Computed values

Calculations on trigonal AgCu3Pt2 [P3m1, trigonal] with PET-OMat-S (machine-learned potential) yield a C44 of 43.44 GPa, a VRH Poisson's ratio of 0.336, a polycrystalline longitudinal sound velocity of 4.255 km s⁻¹, a S-wave velocity of the polycrystalline material of 2.116 km s⁻¹ and an elastic Debye temperature θD of 292.1 K. Calculations on trigonal Cs2ZrBr6 (cesium zirconium bromide) [P-3m1, trigonal] with DFT-PBEsol yield a C44 of 2.86 GPa, a Γ-point frequency of the computational cell's topmost phonon branch of 221.7 1/cm, a VRH Poisson's ratio of 0.292, a polycrystalline longitudinal sound velocity of 2.075 km s⁻¹, a S-wave velocity of the polycrystalline material of 1.125 km s⁻¹ and an elastic Debye temperature θD of 114.7 K. With MACE-MPA-0 (machine-learned potential), we obtain for Pt2CuZn [P4/mmm] a C44 of 85.75 GPa, a VRH Poisson's ratio of 0.335, a polycrystalline longitudinal sound velocity of 4.102 km s⁻¹, a S-wave velocity of the polycrystalline material of 2.045 km s⁻¹ and an elastic Debye temperature θD of 281.8 K. With optB88-vdW, we obtain for hexagonal AgCN (silver cyanide) [P6mm, hexagonal] a C44 of -1.68 GPa.